Simulation summary

[SevenNet-l3i5+D3(BJ) (machine-learned potential)] Sr2ZnO3 in Imm2 (remark: doubtful): min. optical phonon freq. at Γ (imag. as negative) = 107.1 cm⁻¹
[rVV10] WRe2S5Te in P3m1: min. optical phonon freq. at Γ (imag. as negative) = 16.59 cm⁻¹
[DFT (r2SCAN)] CsK2Cu3As2 in R-3m, at 4 GPa: min. optical phonon freq. at Γ (imag. as negative) = 68.66 cm⁻¹
[DFT (r2SCAN)] InGa2AlSb4 in R3m: min. optical phonon freq. at Γ (imag. as negative) = 33.53 cm⁻¹
[hybrid DFT (HSE06)] Pb2CuS3 in Immm: min. optical phonon freq. at Γ (imag. as negative) = -38.75 cm⁻¹
[DFT (PBEsol)] Cu3Sn in P63/mmc, shear strain of +1.5% between the [1-100] and [11-20] directions: min. optical phonon freq. at Γ (imag. as negative) = 84.96 cm⁻¹
[PET-OMat-S (machine-learned potential)] L12 PtNi3 in Pm-3m: min. optical phonon freq. at Γ (imag. as negative) = 152.9 cm⁻¹
[optPBE-vdW] NbW in Fd-3m: min. optical phonon freq. at Γ (imag. as negative) = 165.0 cm⁻¹
[PET-MAD-S 1.6 (machine-learned potential)] TlPN2 in Fd-3m: min. optical phonon freq. at Γ (imag. as negative) = -199.6 cm⁻¹
[DFT (r2SCAN)] Ni2AgCuIn2 in P3m1, -3% isotropic strain within the (11-20) plane: min. optical phonon freq. at Γ (imag. as negative) = 64.44 cm⁻¹
[hybrid DFT (HSE06)] Cs4TlI4Cl in I4: min. optical phonon freq. at Γ (imag. as negative) = 25.13 cm⁻¹
[hybrid DFT (HSE06)] ScZr2MgN in P4/mmm, +1.6% isotropic strain within the (001) plane: min. optical phonon freq. at Γ (imag. as negative) = 182.6 cm⁻¹
[SG4] In3GaSbAs3 in Amm2, +3.6% biaxial strain in the (100) plane: min. optical phonon freq. at Γ (imag. as negative) = 41.64 cm⁻¹
[hybrid DFT (HSE06)] RbCuS in P63/mmc: min. optical phonon freq. at Γ (imag. as negative) = 59.20 cm⁻¹
[r²SCAN+D4] RbAcS2 in P63/mmc: min. optical phonon freq. at Γ (imag. as negative) = 30.24 cm⁻¹, mean clamped-ion dielectric constant = 4.058, long-wavelength refractive index n∞ averaged over polarisation directions = 2.014, double refraction (ne − no) = -0.186
[DFT (PBEsol)] Hf2CoN in Cmcm: min. optical phonon freq. at Γ (imag. as negative) = 52.28 cm⁻¹